Relaxed structures from a DFT study of these cases:
- an O vacancy with added Cl near the interface of amorphous Al2O3 on amorphous SiO2
- an O vacancy near the interface of amorphous Al2O3 on amorphous SiO2

They can include metastable forms and reference structures, such as a clean host or a free molecule. Learned potentials proposed many of the starting structures, and made any amorphous part.

A periodic cell (Al52ClO147Si35, charge -1), relaxed in r2SCAN:
235
Lattice="11 0 0 0 11 0 0 0 24.3453" pbc="T T T"
Al 5.341 0.976 0.149
Al 2.381 8.39 0.066
Al 2.485 2.888 0.177
O 2.859 6.306 0.212
Si 7.125 7.388 0.267
O 1.039 1.915 0.394
Si 8.889 5.117 0.424
O 4.194 8.656 0.365
O 4.056 2.13 0.534
Al 5.98 4.784 0.596
O 2.413 10.259 0.63
Al 0.911 0.176 0.802
Al 10.501 2.767 0.868
O 7.633 4.324 1.146
O 9.406 1.511 1.197
O 6.049 6.515 1.176
Al 9.85 7.735 1.262
O 8.086 8.275 1.274
O 9.563 6.001 1.642
O 1.847 7.959 1.706
Al 3.87 9.944 1.658
O 5.145 0.162 1.753
O 2.612 3.671 1.803
Al 2.364 6.273 1.954
O 5.418 4.067 2.079
Al 4.148 2.92 2.216
O 10.908 3.516 2.406
O 0.636 10.811 2.538
Al 8.502 1.247 2.608
O 10.515 8.496 2.638
O 7.491 10.813 2.811
Al 5.401 6.759 2.918
O 5.771 8.455 2.92
Al 1.263 9.132 2.922
Al 7.398 9.07 2.858
Al 7.118 4.092 3.015
Al 10.301 5.113 3.019
O 1.176 5.502 2.987
O 7.071 2.248 3.121
Al 1.486 3.643 3.25
O 3.662 6.406 3.191
O 3.078 9.804 3.216
Al 5.915 0.835 3.294
O 4.401 1.952 3.655
O 8.743 4.367 3.688
O 1.633 1.951 3.936
O 6.35 5.599 3.896
Al 0.321 0.803 3.963
O 9.619 1.345 3.984
O 8.374 8.364 4.109
O 10.154 6.246 4.337
Al 10.189 7.969 4.382
O 2.746 4.024 4.467
O 0.987 8.487 4.556
Al 3.859 10.215 4.739
O 5.537 10.789 4.702
Al 2.978 5.723 4.814
Al 3.148 2.286 5.03
Al 9.434 2.376 5.421
O 10.855 3.402 5.377
Al 9.135 5.178 5.382
O 0.235 10.83 5.483
O 2.974 0.47 5.623
Al 6.203 5.915 5.735
O 3.552 8.742 5.675
O 4.397 5.671 5.779
Al 7.879 8.178 5.827
O 7.963 6.355 5.968
Al 1.863 8.259 6.036
O 8.377 3.627 6.054
O 7.972 10.011 6.122
O 1.979 6.528 6.202
O 6.086 7.703 6.16
O 9.825 8.319 6.228
Al 6.499 10.989 6.253
Al 9.68 10.393 6.507
Al 1.579 0.085 6.633
O 6.575 1.631 6.618
O 9.513 1.228 6.738
O 3.574 2.89 6.706
O 10.288 5.52 6.763
Al 0.027 3.984 7.01
O 6.091 4.554 6.954
Al 4.723 8.459 6.96
Al 7.11 3.15 7.14
Al 4.343 4.524 7.246
O 5.607 9.945 7.286
O 1.667 9.45 7.401
O 1.624 4.196 7.633
O 1.256 1.456 7.656
Al 9.89 6.93 7.745
Al 1.902 5.893 8.018
O 10.141 10.493 8.228
Al 10.506 1.355 8.326
Al 2.525 2.736 8.257
O 10.15 3.17 8.343
O 3.675 5.926 8.286
O 0.491 6.901 8.597
O 3.993 8.75 8.575
O 8.865 8.176 8.651
O 8.713 5.729 8.764
O 7.355 3.371 8.914
O 4.282 3.654 8.985
Al 5.697 9.594 9.04
Al 2.418 9.339 9.078
Al 8.985 4.061 9.342
Al 7.759 7.047 9.409
Al 9.027 9.782 9.435
O 7.323 10.252 9.431
O 5.12 0.231 9.64
O 6.188 7.868 9.587
Al 5.865 3.672 9.831
O 1.896 5.356 9.931
O 2.514 10.896 9.871
O 1.984 2.616 9.951
O 10.833 1.172 10.112
Al 3.813 5.342 10.077
Al 6.711 0.685 10.424
O 5.677 5.301 10.416
Al 0.734 6.727 10.441
O 1.948 8.113 10.374
O 8.291 1.437 10.466
Al 1.517 1.101 10.901
O 9.768 4.264 10.907
Si 9.559 0.526 11.02
Al 4.051 10.943 11.002
O 7.793 6.816 11.146
O 10.31 7.478 11.118
O 5.955 2.509 11.151
Al 1.597 3.929 11.158
O 4.026 6.819 11.18
Al 5.877 6.985 11.226
Si 3.048 8.049 11.633
O 3.935 9.338 11.621
O 3.334 4.144 11.672
O 5.932 0.006 11.9
O 3.182 1.03 12.079
O 1.007 5.483 12.135
Si 9.076 7.222 12.104
O 0.939 2.489 12.193
Cl 0.794 10.307 12.183
O 7.665 4.057 12.388
Si 9.227 4.441 12.432
O 9.671 1.12 12.547
Si 6.462 3.054 12.635
O 6.035 7.808 12.788
O 9.32 5.931 13.028
O 2.263 7.615 12.974
O 8.593 8.415 13.075
Si 10.704 2.137 13.236
Si 3.704 4.032 13.261
O 5.317 3.965 13.349
Si 6.168 0.319 13.463
O 6.894 1.78 13.538
O 9.99 3.549 13.521
Si 1.688 6.169 13.457
Si 3.315 1.123 13.711
Si 7.105 8.494 13.767
O 3.162 2.706 14.027
O 2.948 5.271 13.988
O 6.925 10.081 14.133
O 4.737 0.529 14.171
O 2.293 0.262 14.596
O 0.619 6.404 14.632
O 0.083 1.594 14.701
O 7.093 7.757 15.217
Si 1.038 0.616 15.533
Si 10.985 6.515 16.1
O 0.303 10.294 16.067
O 9.828 5.415 16.405
O 10.323 7.968 16.388
O 1.578 1.377 16.833
Si 6.904 7.858 16.807
O 1.184 6.303 17.157
O 5.43 7.335 17.233
Si 10.716 9.312 17.196
O 7.136 9.428 17.268
O 7.815 6.721 17.514
O 8.196 1.202 17.583
O 1.711 3.794 17.675
Si 8.873 5.528 17.719
O 8.23 4.024 17.951
O 3.26 8.397 17.95
O 9.494 9.994 17.993
Si 8.008 10.597 18.032
Si 1.802 2.261 18.123
Si 1.879 5.303 18.196
O 3.438 5.744 18.221
Si 4.251 7.156 18.288
O 0.73 8.932 18.389
Si 8.043 2.526 18.577
O 3.268 1.976 18.764
O 9.768 6.096 18.955
Si 2.198 9.001 19.002
O 6.553 2.287 19.213
O 0.732 1.819 19.279
O 2.539 10.528 19.319
O 7.311 10.76 19.503
O 1.148 5.347 19.655
O 9.075 2.423 19.847
Si 3.32 0.808 19.886
O 4.728 7.25 19.854
O 4.833 0.404 20.132
Si 6.349 0.931 20.104
Si 10.692 5.779 20.249
O 2.337 8.097 20.344
Si 0.831 1.44 20.866
O 9.779 4.701 21.024
Si 3.662 7.496 21.065
O 2.439 1.315 21.18
Si 9.571 3.145 21.227
O 0.084 0.098 21.343
O 10.966 6.86 21.387
O 6.635 1.257 21.63
O 0.033 2.588 21.676
O 3.357 6.17 21.927
O 4.308 8.599 22.056
O 9.924 9.008 22.141
O 8.47 2.908 22.386
Si 0.003 7.887 22.625
Si 10.156 10.539 22.571
O 8.759 0.325 22.722
Si 7.701 1.538 22.796
O 1.524 8.347 22.933
O 2.477 4.036 23.267
Si 3.413 5.338 23.315
Si 5.053 9.119 23.361
O 5.118 10.692 23.384
O 6.475 8.347 23.523
O 4.947 4.883 23.603
O 8.006 6.208 23.891
O 10.852 10.492 24.011
O 6.848 1.735 24.149
O 10.477 7.377 24.065
O 9.985 4.122 24.222

A periodic cell (Al52ClO147Si35, net moment 1 μB), relaxed in r2SCAN:
235
Lattice="11 0 0 0 11 0 0 0 24.3453" pbc="T T T"
Al 5.362 0.973 0.142
Al 2.4 8.367 0.055
Al 2.507 2.889 0.167
O 2.879 6.307 0.205
Si 7.141 7.386 0.263
O 1.062 1.918 0.395
Si 8.911 5.116 0.422
O 4.209 8.656 0.356
O 4.077 2.128 0.531
Al 6.005 4.783 0.592
O 2.415 10.251 0.621
Al 0.918 0.176 0.782
Al 10.524 2.768 0.863
O 9.436 1.508 1.198
O 7.659 4.321 1.153
O 6.071 6.514 1.18
Al 9.87 7.731 1.246
O 8.106 8.271 1.272
O 9.581 6 1.645
Al 3.873 9.953 1.635
O 1.869 7.95 1.703
O 5.159 0.159 1.752
O 2.639 3.677 1.799
Al 2.39 6.266 1.949
O 5.444 4.068 2.081
Al 4.175 2.917 2.204
O 10.929 3.517 2.407
O 0.649 10.812 2.527
Al 8.517 1.242 2.597
O 10.533 8.495 2.624
Al 7.422 9.065 2.848
O 7.504 10.81 2.812
Al 5.429 6.751 2.918
O 5.802 8.444 2.946
Al 1.282 9.134 2.902
Al 7.141 4.086 3.01
Al 10.326 5.115 3.016
O 1.202 5.504 2.998
O 7.092 2.244 3.129
Al 1.512 3.644 3.239
O 3.688 6.401 3.195
O 3.096 9.807 3.204
Al 5.934 0.828 3.289
O 4.422 1.952 3.652
O 8.768 4.354 3.702
Al 0.336 0.81 3.943
O 1.653 1.951 3.932
O 6.379 5.593 3.909
O 9.63 1.336 3.982
O 8.401 8.386 4.117
O 10.161 6.254 4.332
Al 10.209 7.978 4.363
O 2.761 4.022 4.473
O 1.004 8.5 4.546
Al 3.873 10.224 4.721
O 5.554 10.798 4.723
Al 3.001 5.722 4.806
Al 3.169 2.291 5.017
Al 9.445 2.386 5.399
O 10.878 3.386 5.38
Al 9.141 5.185 5.37
O 0.25 10.842 5.481
O 2.998 0.479 5.622
Al 6.221 5.916 5.739
O 3.562 8.77 5.688
O 4.418 5.655 5.784
Al 7.887 8.19 5.822
O 7.986 6.37 5.989
Al 1.872 8.272 6.026
O 8.393 3.629 6.069
O 7.988 10.02 6.15
O 2.005 6.543 6.205
O 6.095 7.707 6.153
O 9.857 8.337 6.227
Al 6.503 10.989 6.271
Al 9.703 10.401 6.484
Al 1.601 0.099 6.613
O 9.534 1.239 6.732
O 6.587 1.618 6.691
O 3.591 2.89 6.71
O 10.304 5.521 6.748
Al 0.037 3.988 6.999
O 6.121 4.565 6.993
Al 4.739 8.469 6.958
Al 7.133 3.149 7.16
Al 4.367 4.52 7.245
O 5.662 9.926 7.341
O 1.648 9.468 7.399
O 1.631 4.201 7.625
O 1.265 1.446 7.671
Al 9.891 6.942 7.696
Al 1.91 5.902 8.003
Al 2.533 2.747 8.235
Al 10.506 1.381 8.303
O 3.685 5.904 8.293
O 10.093 10.519 8.259
O 10.171 3.187 8.361
O 0.484 6.918 8.581
O 8.8 8.171 8.579
O 3.964 8.764 8.569
O 8.722 5.737 8.744
O 7.397 3.336 8.949
O 4.306 3.632 9.004
Al 2.387 9.341 9.071
Al 5.651 9.543 9.082
Al 8.999 4.096 9.336
Al 8.94 9.759 9.326
Al 7.713 7.024 9.353
O 6.123 7.792 9.54
O 7.275 10.122 9.638
O 5.105 0.202 9.675
Al 5.891 3.64 9.848
O 1.984 2.648 9.936
O 1.884 5.37 9.916
O 2.467 10.878 9.918
O 10.845 1.194 10.107
Al 3.821 5.309 10.065
Al 0.71 6.745 10.422
O 1.924 8.127 10.384
Al 6.667 0.633 10.518
O 8.329 1.202 10.467
O 5.686 5.258 10.453
Al 1.548 1.166 10.877
O 9.69 4.262 10.943
Al 4.025 10.917 11.036
Al 1.588 3.973 11.14
O 7.771 6.833 11.096
O 10.271 7.534 11.063
Si 9.691 0.637 11.153
O 6.054 2.482 11.181
O 4.013 6.79 11.166
Al 5.869 6.948 11.22
Si 3.041 8.011 11.624
O 3.904 9.314 11.638
O 3.316 4.135 11.666
O 5.814 0.022 11.969
O 3.076 0.975 12.09
O 0.973 5.526 12.101
Si 9.035 7.283 12.053
Cl 0.39 10.321 12.092
O 0.938 2.527 12.19
Si 9.215 4.508 12.484
O 9.609 1.39 12.588
O 7.684 4.027 12.57
Si 6.459 3.035 12.707
O 6.013 7.768 12.783
O 9.274 6.023 13.009
O 2.236 7.627 12.967
O 8.532 8.499 12.991
Si 10.736 2.297 13.307
Si 3.663 4.02 13.262
O 5.272 3.935 13.353
Si 6.062 0.3 13.541
Si 1.647 6.184 13.451
O 6.817 1.743 13.616
O 10.112 3.742 13.576
Si 3.217 1.104 13.728
Si 7.069 8.479 13.763
O 3.099 2.692 14.015
O 2.896 5.263 13.967
O 4.622 0.504 14.225
O 6.829 10.051 14.162
O 2.132 0.224 14.507
O 0.58 6.425 14.615
O 0.065 1.688 14.749
O 7.131 7.733 15.201
Si 0.98 0.641 15.559
Si 10.972 6.521 16.102
O 0.184 10.366 16.099
O 9.816 5.42 16.392
O 10.326 7.983 16.383
O 1.665 1.36 16.807
Si 6.91 7.842 16.797
O 1.186 6.291 17.132
O 5.428 7.322 17.194
Si 10.689 9.317 17.225
O 7.138 9.415 17.252
O 7.81 6.705 17.514
O 8.206 1.173 17.591
O 1.716 3.781 17.648
Si 8.87 5.513 17.718
O 8.24 4.002 17.939
O 3.269 8.388 17.928
Si 1.828 2.254 18.114
O 9.472 9.943 18.066
Si 7.996 10.573 18.054
Si 1.883 5.292 18.176
O 3.442 5.734 18.193
Si 4.258 7.144 18.264
O 0.753 8.942 18.367
Si 8.048 2.507 18.577
O 3.284 1.986 18.775
O 9.776 6.087 18.942
Si 2.22 9.001 18.986
O 0.739 1.795 19.244
O 6.555 2.274 19.203
O 2.562 10.529 19.289
O 7.286 10.742 19.512
O 1.153 5.334 19.633
O 9.076 2.41 19.848
O 4.74 7.239 19.828
Si 3.326 0.806 19.887
Si 6.346 0.931 20.114
O 4.832 0.406 20.159
Si 10.701 5.769 20.237
O 2.359 8.1 20.33
Si 0.825 1.425 20.839
O 9.782 4.696 21.012
Si 3.684 7.493 21.048
O 2.426 1.296 21.172
Si 9.581 3.14 21.221
O 0.061 0.091 21.309
O 10.987 6.85 21.372
O 6.642 1.278 21.633
O 0.05 2.586 21.65
O 3.38 6.17 21.917
O 4.334 8.594 22.04
O 9.934 8.992 22.135
O 8.499 2.897 22.396
Si 0.02 7.875 22.611
Si 10.156 10.527 22.551
O 8.752 0.303 22.715
Si 7.717 1.532 22.797
O 1.539 8.339 22.924
O 2.499 4.038 23.261
Si 3.436 5.338 23.305
Si 5.07 9.116 23.35
O 5.132 10.689 23.381
O 6.492 8.345 23.521
O 4.968 4.884 23.604
O 8.019 6.201 23.892
O 10.864 10.498 23.986
O 10.495 7.36 24.054
O 6.872 1.729 24.157
O 10.009 4.125 24.222

A periodic cell (Al52ClO147Si35, charge +1), relaxed in r2SCAN:
235
Lattice="11 0 0 0 11 0 0 0 24.3453" pbc="T T T"
Al 2.403 8.372 0.032
Al 5.365 0.983 0.131
Al 2.521 2.897 0.136
O 2.887 6.324 0.189
Si 7.14 7.403 0.234
O 1.071 1.936 0.361
Si 8.922 5.143 0.402
O 4.208 8.676 0.355
O 4.094 2.151 0.515
Al 6.021 4.802 0.573
O 2.394 10.264 0.586
Al 0.897 0.195 0.727
Al 10.543 2.799 0.824
O 7.674 4.334 1.135
O 9.466 1.527 1.154
O 6.085 6.529 1.171
Al 9.864 7.747 1.213
O 8.102 8.293 1.243
O 9.559 6.024 1.648
Al 3.847 9.99 1.595
O 5.146 0.172 1.74
O 1.869 7.968 1.686
O 2.655 3.707 1.765
Al 2.398 6.288 1.922
O 5.46 4.103 2.077
Al 4.19 2.946 2.177
O 10.944 3.535 2.385
Al 8.519 1.251 2.529
O 0.639 10.849 2.481
O 10.515 8.529 2.584
Al 7.421 9.084 2.813
Al 1.268 9.174 2.849
O 7.506 10.825 2.767
Al 5.452 6.759 2.901
Al 7.151 4.093 2.983
Al 10.341 5.133 2.987
O 1.213 5.53 2.986
O 5.816 8.447 2.962
O 7.107 2.256 3.101
Al 5.944 0.847 3.25
Al 1.536 3.672 3.196
O 3.708 6.419 3.166
O 3.08 9.851 3.17
O 4.44 1.983 3.631
O 8.784 4.337 3.695
Al 0.342 0.866 3.882
O 9.619 1.338 3.933
O 1.677 1.984 3.896
O 6.398 5.606 3.93
O 8.392 8.431 4.109
O 10.14 6.275 4.303
Al 10.198 8.002 4.31
O 2.79 4.054 4.435
O 0.978 8.545 4.493
Al 3.03 5.75 4.749
Al 3.881 10.266 4.668
O 5.57 10.822 4.686
Al 3.183 2.328 4.981
Al 9.407 2.417 5.322
Al 9.125 5.196 5.327
O 10.88 3.352 5.361
O 0.281 10.893 5.427
O 3.03 0.523 5.6
O 3.551 8.796 5.618
Al 6.224 5.942 5.75
O 4.404 5.721 5.811
Al 7.889 8.222 5.81
O 8.017 6.4 6.029
Al 1.859 8.324 5.951
O 8.37 3.653 6.057
O 1.983 6.583 6.104
Al 6.482 0.027 6.244
O 6.107 7.729 6.162
O 9.86 8.364 6.175
O 7.978 10.041 6.205
Al 9.725 10.459 6.358
Al 1.623 0.146 6.566
O 9.522 1.265 6.66
O 6.55 1.654 6.675
O 3.54 2.956 6.688
O 10.304 5.483 6.703
Al 4.712 8.497 6.888
Al 10.99 3.935 6.982
O 6.1 4.605 7.028
Al 7.112 3.174 7.154
Al 4.334 4.559 7.25
O 1.664 9.508 7.345
O 5.58 9.975 7.275
Al 9.796 6.902 7.577
O 1.275 1.451 7.684
O 1.548 4.23 7.67
Al 1.83 5.948 7.807
O 10.094 10.528 8.147
Al 10.51 1.356 8.247
Al 2.525 2.81 8.239
O 10.128 3.128 8.343
O 3.53 5.882 8.323
O 8.675 8.101 8.443
O 0.44 6.955 8.455
O 3.959 8.731 8.529
O 8.73 5.7 8.761
Al 8.784 9.747 8.949
O 7.362 3.305 8.964
O 4.24 3.63 8.979
Al 2.381 9.355 9.014
Al 5.626 9.583 9.012
Al 8.986 4.05 9.335
Al 7.7 6.971 9.398
O 7.255 10.397 9.354
O 6.194 7.918 9.641
O 4.975 0.099 9.718
Al 5.825 3.653 9.827
O 1.935 2.714 9.937
O 2.359 10.819 9.995
O 10.808 1.115 10.141
Al 3.704 5.317 10.111
O 1.751 5.418 10.167
Al 0.665 6.818 10.228
O 1.85 8.18 10.315
O 5.61 5.288 10.392
Al 6.558 0.665 10.505
Al 1.607 1.242 10.826
O 8.222 1.238 10.842
O 9.763 4.075 10.905
Cl 9.73 9.619 10.975
O 5.866 2.39 11.096
O 7.753 6.706 11.133
O 3.975 6.845 11.12
Al 3.979 10.784 11.133
Si 9.645 0.695 11.203
Al 5.828 6.953 11.236
O 10.295 7.098 11.204
Al 1.524 3.946 11.279
Si 2.893 7.944 11.629
O 3.317 4.132 11.693
O 3.651 9.285 11.897
O 5.779 10.884 11.934
O 3.072 0.963 12.077
O 0.94 2.349 12.206
O 7.579 3.91 12.208
Si 9.012 6.972 12.169
Si 9.149 4.234 12.402
Si 6.396 2.934 12.602
O 0.882 4.917 12.608
O 10.109 0.729 12.728
O 1.953 7.342 12.772
O 6.003 7.735 12.8
O 9.194 5.679 13.089
O 8.575 8.177 13.151
O 5.298 3.855 13.342
Si 3.688 4.013 13.294
Si 10.817 2.056 13.383
Si 6.078 0.204 13.499
O 6.841 1.651 13.483
O 9.733 3.209 13.47
Si 1.607 5.953 13.582
Si 3.229 1.081 13.72
Si 7.077 8.369 13.817
O 3.106 2.667 14.013
O 3.046 5.292 14.053
O 6.91 9.986 14.095
O 4.643 0.462 14.189
O 2.111 0.184 14.445
O 0.634 6.382 14.769
O 0.186 1.746 14.9
O 7.045 7.702 15.278
Si 1.08 0.609 15.63
Si 10.961 6.504 16.22
O 0.226 10.37 16.153
O 10.335 7.984 16.438
O 9.775 5.423 16.452
O 1.887 1.272 16.83
Si 6.858 7.824 16.878
O 5.387 7.261 17.233
O 1.133 6.256 17.289
Si 10.675 9.328 17.27
O 7.072 9.404 17.317
O 8.142 1.17 17.616
O 7.792 6.718 17.597
O 1.722 3.714 17.656
Si 8.831 5.502 17.781
O 3.189 8.292 17.907
O 8.185 3.998 17.977
Si 1.893 2.197 18.141
O 9.43 9.959 18.055
Si 7.949 10.573 18.094
Si 1.861 5.206 18.257
O 3.417 5.66 18.277
Si 4.208 7.086 18.291
O 0.712 8.983 18.439
Si 8.002 2.501 18.609
O 3.314 1.991 18.888
O 9.758 6.04 19.002
Si 2.207 8.975 18.985
O 0.754 1.686 19.2
O 6.516 2.267 19.249
O 2.65 10.487 19.236
O 7.284 10.749 19.573
O 1.116 5.18 19.705
O 4.718 7.254 19.837
Si 3.337 0.752 19.939
O 9.052 2.399 19.866
Si 6.336 0.934 20.177
O 4.837 0.375 20.264
Si 10.681 5.696 20.289
O 2.333 8.095 20.341
Si 0.794 1.357 20.807
O 9.728 4.67 21.089
Si 3.666 7.505 21.053
O 2.374 1.165 21.2
Si 9.592 3.098 21.241
O 10.941 0.075 21.269
O 0.02 6.792 21.391
O 0.092 2.579 21.589
O 6.637 1.334 21.684
O 3.379 6.176 21.912
O 4.304 8.612 22.045
O 9.922 8.928 22.128
O 8.598 2.791 22.475
Si 10.099 10.471 22.532
Si 0.03 7.838 22.605
O 8.662 0.17 22.744
Si 7.731 1.477 22.846
O 1.535 8.34 22.912
O 2.503 4.049 23.24
Si 3.441 5.346 23.291
Si 5.061 9.132 23.339
O 5.122 10.704 23.373
O 6.48 8.355 23.497
O 4.971 4.893 23.599
O 8.017 6.216 23.872
O 10.845 10.489 23.95
O 10.515 7.321 24.052
O 6.902 1.701 24.216
O 10.039 4.173 24.211

A periodic cell (Al52ClO147Si35, net moment 1 μB), relaxed in r2SCAN:
235
Lattice="11 0 0 0 11 0 0 0 24.3453" pbc="T T T"
Al 5.36 0.962 0.145
Al 2.407 8.345 0.06
Al 2.513 2.881 0.174
O 2.88 6.293 0.213
Si 7.143 7.381 0.254
O 1.071 1.905 0.381
Si 8.916 5.113 0.415
O 4.216 8.638 0.359
O 4.087 2.131 0.538
Al 6.007 4.781 0.587
O 2.423 10.23 0.615
Al 0.929 0.162 0.758
Al 10.535 2.767 0.839
O 7.662 4.314 1.143
O 9.436 1.509 1.151
O 6.075 6.509 1.175
Al 9.869 7.72 1.248
O 8.105 8.265 1.266
Al 3.877 9.934 1.636
O 9.573 5.989 1.651
O 1.868 7.935 1.708
O 5.153 0.148 1.752
O 2.638 3.678 1.804
Al 2.389 6.25 1.956
O 5.447 4.076 2.083
Al 4.176 2.925 2.211
O 10.942 3.512 2.384
Al 8.516 1.237 2.547
O 0.66 10.81 2.505
O 10.525 8.508 2.616
Al 7.415 9.066 2.837
O 7.505 10.809 2.784
Al 5.435 6.743 2.914
O 5.796 8.44 2.938
Al 1.281 9.13 2.893
Al 7.142 4.081 3.002
Al 10.332 5.099 3.014
O 1.202 5.499 3.019
O 7.097 2.238 3.111
O 3.694 6.391 3.192
O 3.095 9.801 3.204
Al 5.936 0.826 3.276
Al 1.508 3.64 3.255
O 4.43 1.953 3.652
O 8.78 4.304 3.702
Al 0.345 0.811 3.913
O 9.643 1.348 3.923
O 1.659 1.95 3.94
O 6.399 5.595 3.91
O 8.387 8.415 4.121
O 10.12 6.271 4.292
Al 10.197 7.993 4.354
O 2.775 4.016 4.473
O 0.997 8.494 4.535
Al 3.877 10.217 4.718
O 5.559 10.798 4.706
Al 3.009 5.717 4.802
Al 3.182 2.287 5.022
Al 9.427 2.478 5.278
O 10.874 3.478 5.293
Al 9.132 5.218 5.357
O 0.267 10.849 5.448
O 3.009 0.475 5.623
Al 6.226 5.927 5.75
O 3.556 8.761 5.68
O 4.429 5.647 5.776
Al 7.89 8.211 5.833
O 7.983 6.392 5.988
Al 1.864 8.27 6.014
O 8.386 3.673 6.057
O 2.006 6.541 6.193
O 6.093 7.716 6.187
O 9.852 8.358 6.205
O 7.976 10.048 6.165
Al 6.485 0.017 6.261
Al 9.698 10.482 6.39
Al 1.605 0.096 6.609
O 9.542 1.316 6.614
O 6.58 1.648 6.67
O 3.595 2.892 6.715
O 10.311 5.564 6.715
Al 0.047 4.031 6.935
O 6.13 4.586 7.021
Al 4.719 8.473 6.966
Al 7.147 3.166 7.16
Al 4.371 4.524 7.245
O 5.606 9.962 7.307
O 1.643 9.461 7.394
O 1.259 1.468 7.638
O 1.63 4.212 7.605
Al 9.891 6.946 7.692
Al 1.914 5.91 7.99
Al 10.487 1.449 8.203
Al 2.526 2.757 8.238
O 10.08 10.595 8.156
O 10.153 3.246 8.275
O 3.688 5.929 8.276
O 8.758 8.16 8.521
O 0.486 6.916 8.588
O 3.965 8.761 8.585
O 8.73 5.746 8.761
O 7.408 3.318 8.964
O 4.297 3.657 8.998
Al 2.372 9.318 9.076
Al 5.661 9.622 9.052
Al 8.891 9.784 9.111
Al 9.015 4.101 9.333
Al 7.714 7.025 9.387
O 7.307 10.348 9.446
O 6.182 7.921 9.613
O 5.074 0.218 9.688
Al 5.885 3.66 9.843
O 1.984 2.645 9.945
O 1.91 5.358 9.908
O 2.427 10.852 9.921
O 10.73 1.374 10.022
Al 3.83 5.333 10.05
O 5.689 5.304 10.401
Al 0.727 6.684 10.437
O 1.878 8.13 10.429
Al 6.643 0.692 10.537
O 8.269 1.278 10.803
Al 1.518 1.166 10.892
O 9.713 4.189 10.949
Al 3.993 10.901 11.03
O 7.736 6.779 11.126
O 10.242 7.269 11.114
Cl 9.93 9.816 11.086
Si 9.747 0.904 11.225
O 5.957 2.471 11.164
Al 1.639 3.978 11.16
O 4.003 6.816 11.158
Al 5.852 6.982 11.236
O 3.364 4.149 11.673
Si 3.016 8.014 11.657
O 3.854 9.327 11.695
O 5.833 10.956 11.949
O 3.127 1.016 12.071
O 1.02 5.513 12.109
Si 9 7.139 12.114
O 1.003 2.656 12.274
O 7.67 3.922 12.469
Si 9.196 4.402 12.483
Si 6.422 2.986 12.689
O 9.893 1.207 12.792
O 5.993 7.754 12.817
O 2.237 7.613 13.01
O 9.199 5.888 13.075
O 8.542 8.342 13.09
Si 3.688 4.003 13.273
Si 10.881 2.326 13.429
O 5.301 3.944 13.364
Si 6.061 0.234 13.524
Si 1.663 6.156 13.474
O 6.779 1.699 13.599
O 10.036 3.659 13.623
Si 3.242 1.074 13.705
Si 7.065 8.425 13.809
O 3.171 2.659 14.036
O 2.91 5.233 13.992
O 4.615 0.406 14.213
O 6.868 10.015 14.158
O 2.096 0.206 14.429
O 0.578 6.372 14.626
O 0.238 1.855 14.918
O 7.086 7.704 15.255
Si 1.072 0.652 15.6
Si 10.974 6.503 16.114
O 0.189 10.418 16.108
O 9.789 5.435 16.408
O 10.382 7.993 16.366
O 1.879 1.242 16.847
Si 6.884 7.825 16.848
O 1.174 6.233 17.151
O 5.414 7.269 17.23
Si 10.7 9.335 17.21
O 7.094 9.403 17.295
O 8.187 1.163 17.598
O 1.73 3.708 17.642
O 7.812 6.715 17.572
Si 8.863 5.51 17.747
O 3.233 8.316 17.918
O 8.234 3.996 17.962
O 9.454 9.926 18.032
Si 1.902 2.193 18.133
Si 7.983 10.563 18.065
Si 1.875 5.221 18.182
O 3.431 5.67 18.213
Si 4.231 7.089 18.281
O 0.752 8.983 18.371
Si 8.043 2.495 18.588
O 3.331 1.992 18.871
O 9.784 6.066 18.967
Si 2.223 8.983 18.98
O 0.777 1.709 19.221
O 6.556 2.261 19.228
O 2.638 10.495 19.268
O 7.314 10.738 19.544
O 1.143 5.253 19.639
O 9.085 2.384 19.849
O 4.71 7.212 19.842
Si 3.358 0.764 19.932
Si 6.365 0.92 20.146
O 4.862 0.37 20.218
Si 10.705 5.721 20.256
O 2.337 8.093 20.334
Si 0.829 1.368 20.824
O 9.768 4.662 21.031
Si 3.66 7.485 21.058
O 2.416 1.203 21.203
Si 9.604 3.098 21.225
O 0.01 0.064 21.286
O 0.018 6.792 21.393
O 0.09 2.567 21.613
O 6.658 1.29 21.66
O 3.36 6.162 21.927
O 4.322 8.585 22.043
O 9.946 8.94 22.131
O 8.566 2.822 22.431
Si 10.142 10.48 22.544
Si 0.035 7.834 22.619
O 8.719 0.213 22.736
Si 7.738 1.486 22.829
O 1.549 8.312 22.929
O 2.499 4.025 23.265
Si 3.432 5.327 23.309
Si 5.066 9.107 23.348
O 5.125 10.681 23.382
O 6.491 8.339 23.512
O 4.968 4.878 23.602
O 8.023 6.198 23.886
O 10.877 10.478 23.965
O 10.509 7.333 24.066
O 6.886 1.697 24.184
O 10.022 4.134 24.212
